Calculated properties

| Formula | Symmetry | Case | Method | Remark | Result |
|---|---|---|---|---|---|
| β-Si3N4(0001) with 6.0 NH2 and 6.0 NH per nm² | - | etch step (*N)2(*NH)GeF + HCl(g) → (*N)2GeClF···*NH2 (HCl adding across the Ge-N back bond (to *NH); Ge in place of the reacting Si atom), 1.50 nm² cell | HSE06-D3(BJ)//r2SCAN+rVV10 with a CCSD(T) cluster correction | not checked against measurements; a proton is already shared or passed in the adsorbed state | ΔE_ads prior to reaction (< 0 when bound) -0.94 eV |
| α-cristobalite SiO2(101) with 4.9 single silanols per nm² | - | band of the Si-O stretch of O bonded to Si and Zn (mixed with the Zn-O stretch of O bonded to Si and Zn; one mode per cell) at the reacting site before the step Zn-O-H* + HfCl4 → Zn-O-HfCl3* + HCl (earlier: ZnMe2 binds at O-H and loses Me as CH4, then H2O replaces the grafted group's Me with OH, releasing CH4), 1.6 nm² cell | rev-vdW-DF2 | not checked against measurements | per-cell infrared absorption intensity for light polarized normal to the surface 180 km/mol |
| Al substituting for Zr paired with an O vacancy at the 180° domain wall on (010) in polar orthorhombic (Pca2₁) ZrO2 | - | Pbca-type DW (tetragonal-mode reversal, no polar-layer shift), charge state +1, complex at (0, 0, 0) and (-0.25, -0.25, -0.25) of the nonpolar parent, 3-coordinate O site, 54 Å² of DW per complex, DW migration with O crossing the cation plane | r2SCAN on r2SCAN+rVV10 geometries | not checked against measurements; the defect partly reverses its neighbours; the defect changes its form as the wall passes; a layer can be half reversed, so the wall's places are only nominal; a lower form, in which an atom hops or much of the host moves, isn't counted; uncorrected for its images' field, which can attract the wall | ΔE‡ of the domain-wall step through the defect, easier direction 0.453 eV; harder-direction activation barrier for a domain-wall step across the defect 0.591 eV; ΔE_barrier for the DW to pass the defect, overall, easier direction 1.061 eV; overall migration barrier of the domain wall past the defect in the harder direction 1.437 eV |
| a-In–Ga–Zn–O with cation ratio In:Ga:Zn = 1:4:1 | - | O atom (bonded to 1 In, 1 Ga and 1 Zn; 2.57 Å from the defect) at interstitial H (charge +1; as a hydroxyl; nearest metals Ga at 2.4 Å, Ga at 2.6 Å, In at 2.6 Å, Zn at 2.8 Å and In at 3.3 Å) | LAK on r2SCAN geometries | such values missed their lab check; a learned potential made the glass; includes a lasting rearrangement of the glass | ¹⁷O quadrupole coupling constant (C_Q) -4.07 MHz |
| SiHC(CH3)(NCH3)2 adsorbed on Ni(111) | - | - | r2SCAN+rVV10//rev-vdW-DF2 | the same calculation in rev-vdW-DF2 missed its lab check; some starts fell apart, so it may be short-lived | formation energy with CH4(g), NH3(g), SiH4(g) and H2(g) as reference species 3.79 eV |
| a bilayer of boron phosphide on WSSe (Se-W-S from the bottom) in AbA Ca stacking | - | sites lettered from the bottom, anions in capitals, strained to a common lattice | HSE06 on r2SCAN+rVV10 geometries | not checked against measurements | valence band edge E_v(K) relative to the vacuum above the top surface -5.493 eV; VBM weight on layer 1 from the bottom 6 %; VBM weight on layer 2 from the bottom 94 %; conduction band edge at K with respect to the vacuum level above the slab -4.099 eV; CBM weight on layer 1 from the bottom 4 %; CBM weight on layer 2 from the bottom 96 % |
| monoclinic zirconia | - | defect pair of chlorine on the oxygen site and germanium on the zirconium site (Cl_O–Ge_Zr), charge -1, on the O site with 3 Zr at 2.05 to 2.16 Å, atom: Cl with 4 Zr at 2.40 to 3.24 Å, 1 Ge at 2.49 Å and 6 O at 2.74 to 2.97 Å, part of the defect | r2SCAN ΔSCF | such values missed their lab check, which had only other elements | Cl 2p XPS chemical shift vs. Cl on the O site (q = +1) -1.00 eV; Cl 2p BE shift due to initial-state effects, relative to the Cl-on-O defect at q = +1 -0.82 eV; final-state relaxation contribution to the Cl 2p BE shift (reference: Cl on the O sublattice at charge +1) -0.18 eV |
| gaseous Si(OMe)3(acac) | - | name: (acetylacetonato)trimethoxysilane | binary-encounter-Bethe (BEB) theory on G0W0 levels//ωB97X-D3(BJ) | this method missed its lab check | total electron ionization (EI) cross-section maximum 33.3 Å² |
| clean Rh(111) single-crystal surface | - | ordered monolayer of the sulfonic acid C8H18O3S (R-SO3H → RSO3* + ½ H2, R = octyl) | optB88-vdW on rev-vdW-DF2 geometries | this kind of calculation missed its lab check | grafting density giving the lowest per-molecule energy (of 3.22, 4.02 and 4.6) 4.60 molecules/nm² |
| SiHCl2 adsorbed on the CO-precovered Si-terminated CoSi2(111) surface (3.6 CO/nm²) | - | surface cell area 1.12 nm² | r2SCAN+rVV10//rev-vdW-DF2 | the same calculation in rev-vdW-DF2 missed its lab check on clean surfaces | formation energy E_f with respect to gaseous HCl, SiH4 and H2 -2.48 eV; ΔE_ads relative to the clean surface (positive = weaker adsorption) 0.33 eV |
| the intermediate in the aqueous cleavage of the Ge-Si bond of Ge(OH)F2-SiH3 (a cluster model of SiGe) by F⁻ | - | 3 further explicit waters, etchant at 1 mol/L, associative path; at this point: adduct | ωB97M-V/SMD//B3LYP-D4 | - | Wiberg bond index of the Ge–Si bond to the leaving group 0.91; IAO partial charge of the central Ge 1.42 e; intrinsic atomic orbital (IAO) charge of the departing silicon 0.42 e |
| Ti6 cluster adsorbed on monolayer MoTe2 | - | most stable structure located, not reacted with the substrate | DFT (PBEsol) | the same calculation in r2SCAN+rVV10 missed its lab check; rests on an intact structure that is metastable against reacting with the surface | fragmentation energy into adsorbed clusters of 4 and 2 atoms 3.55 eV |
| Cu3Sn | Pmmn, #59 | (011) cleavage, D0a, b < c < a axis convention, cleavage at a 0.61 Å interlayer spacing, Cu outermost on each half | DFT (r2SCAN) | - | rigid-body separation energy E_sep at a crack opening of 0.15 Å 0.076 J/m^2; rigid-body separation energy E_sep at a crack opening of 0.3 Å 0.252 J/m^2; rigid-body separation energy E_sep at a crack opening of 0.45 Å 0.477 J/m^2; rigid-body separation energy E_sep at a crack opening of 0.53 Å 0.607 J/m^2; rigid-body separation energy E_sep at a crack opening of 0.6 Å 0.722 J/m^2; rigid-body separation energy E_sep at a crack opening of 0.8 Å 1.046 J/m^2 |
| gallium arsenide (GaAs) | - | defect pair of oxygen on the arsenic site and the hydrogen interstitial (O_As–H_i), overall spin moment 0 μB when the defect charge is +2, 1 μB when it is +1 | DFT (r2SCAN) | one charge is never the lowest (negative U); one vibration describes it poorly; such values missed their lab check | Huang–Rhys factor for lattice relaxation after the charge-state change +1 → +2, evaluated in charge state +2 21; effective harmonic phonon energy of the q = +2 potential energy curve in the +2/+1 configuration coordinate diagram 22 meV; Huang–Rhys factor for lattice relaxation after the charge-state change +2 → +1, evaluated in charge state +1 21; effective harmonic phonon energy of the q = +1 potential energy curve in the +2/+1 configuration coordinate diagram 24 meV; PL FWHM (0 K, electron capture, initial charge +2) 0.11 eV |
| third transition state in the aqueous oxidation of the Si-Ge bond of SiH(OH)2-GeH3 (a cluster model of SiGe) by H2O2 with HCl | - | 3 further explicit waters, etchant at 1 mol/L, its parts already together, multistep oxidation; at this point: Ge-O forms, Si-Ge breaks, O-O breaks and H transfer | B3LYP-D4/C-PCM | - | r(Si–Ge_leaving) 2.508 Å; magnitude of the unstable-mode frequency 409 cm-1 |
| CuInP2S6-type monolayer of CuBiP2S6 at the transition state of uniform reversal with its dipole opposite to the polar form's | - | taken dipole up, perpendicular applied field D/ε0, positive when pointing up, clamped-ion | r2SCAN+rVV10 | not checked against measurements | energy relative to its polar form at 2 V/nm 200.41 meV per 10-atom cell |